DFT results

When monoclinic InSb₃Te₆ (Cm, monoclinic) is calculated with PBE+D3(BJ), the computed energy band gap is 0.00 eV.